First-principles data

With HSE06 on r2SCAN geometries, we obtain for a Zn atom (bonded to 4 O; 2.40 Å from the defect) at interstitial H (charge -1; as a hydroxyl; nearest metals Zn at 2.4 Å, Zn at 2.4 Å, In at 2.6 Å, Zn at 2.7 Å and Zn at 2.7 Å) in amorphous In-Ga-Zn oxide (In:Ga:Zn = 1:3:6) (remark: such values missed their lab check; a learned potential made the glass; metals trap two of the electrons, and in HSE06 such forms are almost never as stable as charge +1) a C_Q (e²qQ/h) of ⁶⁷Zn of 25.4 MHz. With HSE06 on r2SCAN geometries, we obtain for a Zn atom (bonded to 4 O; 3.83 Å from the defect) at an O vacancy holding two H (charge 0; as two H on metals; the missing O was bonded to 4 Zn; nearest metals Zn at 1.9 Å, Zn at 2.0 Å, Zn at 2.1 Å, Zn at 2.1 Å and Zn at 3.7 Å) in amorphous In-Ga-Zn oxide (In:Ga:Zn = 1:1:4) (remark: such values missed their lab check; a learned potential made the glass; includes a lasting rearrangement of the glass) a C_Q (e²qQ/h) of ⁶⁷Zn of 21.8 MHz. With LAK on r2SCAN geometries, we obtain for a Zn atom (bonded to 4 O; 3.16 Å from the defect) at an O vacancy (charge +2; the missing O was bonded to 2 In and 2 Zn; nearest metals In at 2.4 Å, Zn at 2.7 Å, In at 2.8 Å, Zn at 3.2 Å and In at 3.6 Å) in a-InGaZnO (In:Ga:Zn = 2:1:2) (remark: such values missed their lab check; a learned potential made the glass; includes a lasting rearrangement of the glass) a C_Q (e²qQ/h) of ⁶⁷Zn of 23.9 MHz. Calculations on a Zn atom (bonded to 4 O; 2.92 Å from the defect) at an O vacancy holding two H (charge +2; as one H on metal and a hydroxyl; the missing O was bonded to 4 Zn; nearest metals Zn at 2.1 Å, Zn at 2.2 Å, Zn at 2.3 Å, Zn at 2.8 Å and Zn at 3.7 Å) in amorphous ternary oxide containing gallium and zinc in a mole ratio of 1 to 5 with LAK on r2SCAN geometries (remark: such values missed their lab check; a learned potential made the glass; the sign means little, as η is near 1) yield a C_Q (e²qQ/h) of ⁶⁷Zn of -5.6 MHz.